First-principles data

With r²SCAN, we obtain for tetragonal YAgAs$_{2}$ (space group P4/nmm) an interband imaginary permittivity ε″ at 3 eV of 10 and an interband imaginary permittivity ε″ at 5 eV of 8.0.

Calculations on monoclinic Ba$_{2}$UPuS$_{6}$ (space group P2$_{1}$/c) with r2SCAN+rVV10 yield an electron effective mass m* of 2.60 m_0.

With r2SCAN shifted to the HSE06 gap with spin–orbit coupling, we obtain for orthorhombic SrBi$_{2}$S$_{4}$ (space group Pnma) a n$_{∞}$ of 3.23, an electronic dielectric constant of 10.5, a real refractive index (589 nm) of 3.96, a double refraction at long wavelengths of 0.186, an optical anisotropy Δn (589 nm) of 0.384 and an energy at which direct absorption first reaches 1 per micrometre of 1.51 eV.

Calculations on monoclinic Pd$_{8}$SnP$_{2}$ (space group C2/m) with r²SCAN yield a volume-specific absorption cross-section σ$_{abs}$/V of a small sphere in H₂O (400–700 nm) of 21 μm²/μm³ and a volume-specific absorption cross-section σ$_{abs}$/V of a small sphere in H₂O (700–1350 nm) of 5.5 μm²/μm³.

With r²SCAN, we obtain for tetragonal Li$_{6}$Eu$_{2}$P$_{5}$ (space group I4/mmm) a Eu 5d PDOS per atom integrated over occupied states of 1.7, a Eu 4f PDOS per atom integrated over occupied states of 6.8, an occupied Eu 4f band centre relative to E$_{F}$ of -0.52 eV, a P 3p PDOS per atom integrated over occupied states of 4.1 and an occupied P 3p band centre relative to E$_{F}$ of -2.58 eV.

With r²SCAN, we obtain for BiNiSe (space group P213) a principal EFG component V$_{zz}$ at the Bi site of 76.9 ×10²¹ V/m², an EFG asymmetry parameter η at the Bi site of 0.00, a magnitude of the Bi quadrupole coupling constant of 785 MHz, a Bi NQR frequency ν$_{NQR}$ (highest line) of 131 MHz, a principal EFG component V$_{zz}$ at the Ni site of -0.23 ×10²¹ V/m² and an EFG asymmetry parameter η at the Ni site of 0.00.

With r²SCAN, we obtain for monoclinic Cs$_{7}$Au$_{4}$At (space group Cm) a mean atomic volume of 54.3 Å^3/atom.

With r²SCAN, we obtain for orthorhombic YMg$_{4}$Cu (space group Pmma) a mean Bader atomic volume of yttrium of 22.1 Å³, a mean Bader atomic volume of magnesium of 14.6 Å³ and a mean Bader atomic volume of copper of 47.4 Å³.

Calculations on hexagonal Zr$_{6}$RhAs$_{2}$ (space group P-62m) with r²SCAN yield a L* of 79, an a* value of -2, a yellowness (b*) of 4 and a CIELAB chroma C* of 5.

Calculations on monoclinic La$_{2}$IrPd (space group P2$_{1}$/m) with r²SCAN yield a real permittivity ε′ at 633 nm of 6.9 and an imaginary part of the relative permittivity at 633 nm of 21.

With r²SCAN, we obtain for cubic BaIrGa$_{3}$ (space group Pm-3m) a DOS(E$_{F}$) (with SOC) of 0.27 per eV per atom.

Calculations on trigonal Na$_{2}$BaMn(PO$_{4}$)$_{2}$ (space group P-3m1) with r2SCAN+U yield a magnitude of the Ba quadrupole coupling constant of 75.0 MHz, a Ba NQR frequency ν$_{NQR}$ (highest line) of 37.5 MHz, a principal EFG component V$_{zz}$ at the Mn site of -0.50 ×10²¹ V/m², an EFG asymmetry parameter η at the Mn site of 0.00, a magnitude of the Mn quadrupole coupling constant of 3.95 MHz and a Mn NQR frequency ν$_{NQR}$ (highest line) of 1.19 MHz.